According to r²SCAN + T-matrix and Boltzmann transport, the point defect Mg_Si in 3C-carborundum (charge -2, no free-carrier scattering, 1e20 defects/cm³) (remark: this method missed its lab check on dopants that give free carriers; the defect's scattering is probably a little low) has a mean phonon-defect scattering rate from the force-constant change alone (2 THz) of 0.063 ns⁻¹, a mean phonon-defect scattering rate from the force-constant change alone (3 THz) of 0.32 ns⁻¹, a mean phonon-defect scattering rate from the force-constant change alone (4 THz) of 1.2 ns⁻¹, a mean phonon-defect scattering rate from the force-constant change alone (6 THz) of 18 ns⁻¹, a mean phonon-defect scattering rate from the force-constant change alone (8 THz) of 130 ns⁻¹ and a mean phonon-defect scattering rate from the force-constant change alone (12 THz) of 62 ns⁻¹.
According to r²SCAN + T-matrix and Boltzmann transport, the point defect H_N in GaN (gallium(III) nitride) (neutral, H relaxed off the site, like an interstitial beside a vacancy, 1e20 defects/cm³) (remark: this method missed its lab check) has a mean phonon-defect scattering rate from the force-constant change alone (1 THz) of 0.60 ns⁻¹, a mean phonon-defect scattering rate from the force-constant change alone (1.5 THz) of 4.4 ns⁻¹, a mean phonon-defect scattering rate from the force-constant change alone (2 THz) of 29 ns⁻¹, a mean phonon-defect scattering rate from the force-constant change alone (3 THz) of 100 ns⁻¹, a mean phonon-defect scattering rate from the force-constant change alone (4 THz) of 77 ns⁻¹ and a mean phonon-defect scattering rate from the force-constant change alone (6 THz) of 71 ns⁻¹.
At the PBEsol (partly with r²SCAN force constants) + T-matrix and Boltzmann transport level, the point defect F_i in C (carbon) (space group Fd-3m) (charge +1, no free-carrier scattering, 1e20 defects/cm³) (remark: the same calculation in r2SCAN missed its lab check on dopants that give free carriers; from a small supercell, whose images affect the defect strongly; rough, as an atom is too loosely held to be harmonic) shows a mean phonon-defect scattering rate from the force-constant change alone (4 THz) of 0.29 ns⁻¹, a mean phonon-defect scattering rate from the force-constant change alone (6 THz) of 14 ns⁻¹, a mean phonon-defect scattering rate from the force-constant change alone (8 THz) of 62 ns⁻¹, a mean phonon-defect scattering rate from the force-constant change alone (12 THz) of 23 ns⁻¹, a mean phonon-defect scattering rate from the force-constant change alone (16 THz) of 80 ns⁻¹ and a mean phonon-defect scattering rate from the force-constant change alone (24 THz) of 88 ns⁻¹.
At the r²SCAN + T-matrix and Boltzmann transport level, the point defect Au_In in cubic indium sesquioxide (S6-symmetric In site, charge +2, no free-carrier scattering, 1e20 defects/cm³) (remark: this method missed its lab check on dopants that give free carriers; the defect's scattering is probably a little low) shows a mean phonon-defect scattering rate from the force-constant change alone (0.5 THz) of 0.036 ns⁻¹, a mean phonon-defect scattering rate from the force-constant change alone (1 THz) of 0.48 ns⁻¹, a mean phonon-defect scattering rate from the force-constant change alone (1.5 THz) of 2.1 ns⁻¹, a mean phonon-defect scattering rate from the force-constant change alone (2 THz) of 6.1 ns⁻¹, a mean phonon-defect scattering rate from the force-constant change alone (3 THz) of 28 ns⁻¹ and a mean phonon-defect scattering rate from the force-constant change alone (4 THz) of 50 ns⁻¹.
According to HSE06 (partly with r²SCAN force constants) + T-matrix and Boltzmann transport, the point defect C_N in β-trisilicon tetranitride (2c (on the threefold axis) N site, charge -1, no free-carrier scattering, 1e20 defects/cm³) (remark: the same calculation in r2SCAN missed its lab check on dopants that give free carriers; the defect's scattering is probably a little low; the change in the bonds probably reaches beyond the atoms calculated; this method makes the pure crystal's conductivity far too high) has a mean phonon-defect scattering rate from the force-constant change alone (2 THz) of 0.096 ns⁻¹, a mean phonon-defect scattering rate from the force-constant change alone (3 THz) of 0.72 ns⁻¹, a mean phonon-defect scattering rate from the force-constant change alone (4 THz) of 1.9 ns⁻¹, a mean phonon-defect scattering rate from the force-constant change alone (6 THz) of 20 ns⁻¹, a mean phonon-defect scattering rate from the force-constant change alone (8 THz) of 32 ns⁻¹ and a mean phonon-defect scattering rate from the force-constant change alone (12 THz) of 29 ns⁻¹.
At the r²SCAN + T-matrix and Boltzmann transport level, the point defect Br_O in sapphire (aluminium oxide) (charge +1, no free-carrier scattering, 1e20 defects/cm³) (remark: this method missed its lab check on dopants that give free carriers; the defect's scattering is probably a little low) shows a mean phonon-defect scattering rate from the force-constant change alone (2 THz) of 0.51 ns⁻¹, a mean phonon-defect scattering rate from the force-constant change alone (3 THz) of 3.0 ns⁻¹, a mean phonon-defect scattering rate from the force-constant change alone (4 THz) of 12 ns⁻¹, a mean phonon-defect scattering rate from the force-constant change alone (6 THz) of 180 ns⁻¹, a mean phonon-defect scattering rate from the force-constant change alone (8 THz) of 170 ns⁻¹ and a mean phonon-defect scattering rate from the force-constant change alone (12 THz) of 180 ns⁻¹.
According to PBEsol (partly with r²SCAN force constants) + T-matrix and Boltzmann transport, the point defect Ge_As in AlAs (aluminium arsenide) (charge -1, no free-carrier scattering, 1e20 defects/cm³) (remark: the same calculation in r2SCAN missed its lab check on dopants that give free carriers; the defect's scattering is probably a little low; the change in the bonds probably reaches beyond the atoms calculated) has a mean phonon-defect scattering rate from the force-constant change alone (0.5 THz) of 0.0027 ns⁻¹, a mean phonon-defect scattering rate from the force-constant change alone (1 THz) of 0.049 ns⁻¹, a mean phonon-defect scattering rate from the force-constant change alone (1.5 THz) of 0.31 ns⁻¹, a mean phonon-defect scattering rate from the force-constant change alone (2 THz) of 4.4 ns⁻¹, a mean phonon-defect scattering rate from the force-constant change alone (3 THz) of 23 ns⁻¹ and a mean phonon-defect scattering rate from the force-constant change alone (4 THz) of 20 ns⁻¹.
According to PBEsol (partly with r²SCAN force constants) + T-matrix and Boltzmann transport, Mg on In's site in zinc-blende InP (space group F-43m) (charge -1, no free-carrier scattering, 1e20 defects/cm³) (remark: the same calculation in r2SCAN missed its lab check on dopants that give free carriers; the defect's scattering is probably a little low; the change in the bonds probably reaches beyond the atoms calculated) has a mean phonon-defect scattering rate from the force-constant change alone (0.5 THz) of 0.022 ns⁻¹, a mean phonon-defect scattering rate from the force-constant change alone (1 THz) of 0.57 ns⁻¹, a mean phonon-defect scattering rate from the force-constant change alone (1.5 THz) of 7.5 ns⁻¹, a mean phonon-defect scattering rate from the force-constant change alone (2 THz) of 16 ns⁻¹ and a mean phonon-defect scattering rate from the force-constant change alone (3 THz) of 1.6 ns⁻¹.
According to r²SCAN + T-matrix and Boltzmann transport, the point defect As_N in BN (boron nitride) (space group F-43m) (charge +2, no free-carrier scattering, 1e20 defects/cm³) (remark: this method missed its lab check on dopants that give free carriers; the defect's scattering is probably a little low; rough, as its electronic state depends on the k-points; the force constants are rough) has a mean phonon-defect scattering rate from the force-constant change alone (3 THz) of 1.2 ns⁻¹, a mean phonon-defect scattering rate from the force-constant change alone (4 THz) of 4.5 ns⁻¹, a mean phonon-defect scattering rate from the force-constant change alone (6 THz) of 33 ns⁻¹, a mean phonon-defect scattering rate from the force-constant change alone (8 THz) of 150 ns⁻¹, a mean phonon-defect scattering rate from the force-constant change alone (12 THz) of 270 ns⁻¹ and a mean phonon-defect scattering rate from the force-constant change alone (16 THz) of 200 ns⁻¹.
At the HSE06 (partly with r²SCAN force constants) + T-matrix and Boltzmann transport level, P on O's site in beta-Ga2O3 (space group C2/m) (threefold (two tetrahedral Ga neighbors) O site, charge -1, P relaxed off the site, no free-carrier scattering, 1e20 defects/cm³) (remark: the same calculation in r2SCAN missed its lab check on dopants that give free carriers; the defect's scattering is probably a little low; the longest shear waves are probably too slow) shows a mean phonon-defect scattering rate from the force-constant change alone (1 THz) of 1.8 ns⁻¹.
According to HSE06 (partly with r²SCAN force constants) + T-matrix and Boltzmann transport, W on B's site in zinc-blende BP (space group F-43m) (charge -1, no free-carrier scattering, 1e20 defects/cm³) (remark: the same calculation in r2SCAN missed its lab check on dopants that give free carriers; from a small supercell, whose images affect the defect strongly) has a mean phonon-defect scattering rate from the force-constant change alone (1.5 THz) of 0.094 ns⁻¹, a mean phonon-defect scattering rate from the force-constant change alone (2 THz) of 0.30 ns⁻¹, a mean phonon-defect scattering rate from the force-constant change alone (3 THz) of 1.6 ns⁻¹, a mean phonon-defect scattering rate from the force-constant change alone (4 THz) of 5.5 ns⁻¹, a mean phonon-defect scattering rate from the force-constant change alone (6 THz) of 110 ns⁻¹ and a mean phonon-defect scattering rate from the force-constant change alone (8 THz) of 190 ns⁻¹.
At the PBEsol (partly with r²SCAN force constants) + T-matrix and Boltzmann transport level, the point defect I_As in GaAs (gallium(III) arsenide) (charge +2, no free-carrier scattering, 1e20 defects/cm³) (remark: the same calculation in r2SCAN missed its lab check on dopants that give free carriers; the defect's scattering is probably a little low) shows a mean phonon-defect scattering rate from the force-constant change alone (0.5 THz) of 0.054 ns⁻¹, a mean phonon-defect scattering rate from the force-constant change alone (1 THz) of 1.2 ns⁻¹, a mean phonon-defect scattering rate from the force-constant change alone (1.5 THz) of 19 ns⁻¹, a mean phonon-defect scattering rate from the force-constant change alone (2 THz) of 46 ns⁻¹, a mean phonon-defect scattering rate from the force-constant change alone (3 THz) of 28 ns⁻¹ and a mean phonon-defect scattering rate from the force-constant change alone (4 THz) of 190 ns⁻¹.
According to HSE06 (partly with r²SCAN force constants) + T-matrix and Boltzmann transport, the point defect Au_i in Si (elemental silicon) (charge +1, no free-carrier scattering, 1e20 defects/cm³) (remark: the same calculation in r2SCAN missed its lab check on dopants that give free carriers; from a small supercell, whose images affect the defect strongly; rough, as an atom is too loosely held to be harmonic) has a mean phonon-defect scattering rate from the force-constant change alone (1 THz) of 0.054 ns⁻¹, a mean phonon-defect scattering rate from the force-constant change alone (1.5 THz) of 0.30 ns⁻¹, a mean phonon-defect scattering rate from the force-constant change alone (2 THz) of 1.1 ns⁻¹, a mean phonon-defect scattering rate from the force-constant change alone (3 THz) of 21 ns⁻¹, a mean phonon-defect scattering rate from the force-constant change alone (4 THz) of 140 ns⁻¹ and a mean phonon-defect scattering rate from the force-constant change alone (6 THz) of 180 ns⁻¹.
According to r²SCAN + T-matrix and Boltzmann transport, the point defect Mg_Zn in ZnO (zinc(II) oxide) (neutral, 1e20 defects/cm³) (remark: this method missed its lab check) has a mean phonon-defect scattering rate from the force-constant change alone (1.5 THz) of 0.081 ns⁻¹, a mean phonon-defect scattering rate from the force-constant change alone (2 THz) of 0.25 ns⁻¹, a mean phonon-defect scattering rate from the force-constant change alone (3 THz) of 3.7 ns⁻¹ and a mean phonon-defect scattering rate from the force-constant change alone (4 THz) of 8.7 ns⁻¹.
According to HSE06 (partly with r²SCAN force constants) + T-matrix and Boltzmann transport, the point defect Mo_Al in B3 aluminium phosphide (charge +1, 2 unpaired electrons, no free-carrier scattering, 1e20 defects/cm³) (remark: the same calculation in r2SCAN missed its lab check on dopants that give free carriers; the defect's scattering is probably a little low; leaves out scattering by the defect's spin or reorientation) has a mean phonon-defect scattering rate from the force-constant change alone (1 THz) of 0.050 ns⁻¹, a mean phonon-defect scattering rate from the force-constant change alone (1.5 THz) of 0.27 ns⁻¹, a mean phonon-defect scattering rate from the force-constant change alone (2 THz) of 0.96 ns⁻¹, a mean phonon-defect scattering rate from the force-constant change alone (3 THz) of 6.6 ns⁻¹, a mean phonon-defect scattering rate from the force-constant change alone (4 THz) of 33 ns⁻¹ and a mean phonon-defect scattering rate from the force-constant change alone (6 THz) of 40 ns⁻¹.
According to HSE06 (partly with r²SCAN force constants) + T-matrix and Boltzmann transport, the point defect Ta_In in ZnInGaO4 (IGZO) (space group R3m) (ordered model, charge +2, no free-carrier scattering, 1e20 defects/cm³) (remark: the same calculation in r2SCAN missed its lab check on dopants that give free carriers; the defect's scattering is probably a little low; the real, disordered material conducts heat much less well) has a mean phonon-defect scattering rate from the force-constant change alone (0.5 THz) of 0.014 ns⁻¹, a mean phonon-defect scattering rate from the force-constant change alone (1 THz) of 0.20 ns⁻¹, a mean phonon-defect scattering rate from the force-constant change alone (1.5 THz) of 1.3 ns⁻¹, a mean phonon-defect scattering rate from the force-constant change alone (2 THz) of 32 ns⁻¹, a mean phonon-defect scattering rate from the force-constant change alone (3 THz) of 59 ns⁻¹ and a mean phonon-defect scattering rate from the force-constant change alone (4 THz) of 80 ns⁻¹.
At the PBEsol (partly with r²SCAN force constants) + T-matrix and Boltzmann transport level, the point defect Cl_As in InAs (indium(III) arsenide) (charge +2, no free-carrier scattering, 1e20 defects/cm³) (remark: the same calculation in r2SCAN missed its lab check on dopants that give free carriers; the defect's scattering is probably a little low; the host's gap nearly or wholly closes in this functional) shows a mean phonon-defect scattering rate from the force-constant change alone (0.5 THz) of 0.35 ns⁻¹, a mean phonon-defect scattering rate from the force-constant change alone (1 THz) of 16 ns⁻¹, a mean phonon-defect scattering rate from the force-constant change alone (1.5 THz) of 55 ns⁻¹ and a mean phonon-defect scattering rate from the force-constant change alone (2 THz) of 64 ns⁻¹.
At the HSE06 (partly with r²SCAN force constants) + T-matrix and Boltzmann transport level, the point defect La_Al in AlN (aluminium nitride) (neutral, 1e20 defects/cm³) (remark: the same calculation in r2SCAN missed its lab check; from a small supercell, whose images affect the defect strongly) shows a mean phonon-defect scattering rate from the force-constant change alone (2 THz) of 2.0 ns⁻¹, a mean phonon-defect scattering rate from the force-constant change alone (3 THz) of 17 ns⁻¹, a mean phonon-defect scattering rate from the force-constant change alone (4 THz) of 140 ns⁻¹, a mean phonon-defect scattering rate from the force-constant change alone (6 THz) of 170 ns⁻¹, a mean phonon-defect scattering rate from the force-constant change alone (8 THz) of 110 ns⁻¹ and a mean phonon-defect scattering rate from the force-constant change alone (12 THz) of 46 ns⁻¹.
At the PBEsol (partly with r²SCAN force constants) + T-matrix and Boltzmann transport level, the point defect N_O in MgO (magnesia) (charge +1, 2 unpaired electrons, no free-carrier scattering, 1e20 defects/cm³) (remark: the same calculation in r2SCAN missed its lab check on dopants that give free carriers; the defect's scattering is probably a little low; leaves out scattering by the defect's spin or reorientation; sensitive to a small gap between the defect's levels) shows a mean phonon-defect scattering rate from the force-constant change alone (2 THz) of 9.7 ns⁻¹, a mean phonon-defect scattering rate from the force-constant change alone (3 THz) of 160 ns⁻¹, a mean phonon-defect scattering rate from the force-constant change alone (4 THz) of 130 ns⁻¹, a mean phonon-defect scattering rate from the force-constant change alone (6 THz) of 87 ns⁻¹, a mean phonon-defect scattering rate from the force-constant change alone (8 THz) of 120 ns⁻¹ and a mean phonon-defect scattering rate from the force-constant change alone (12 THz) of 140 ns⁻¹.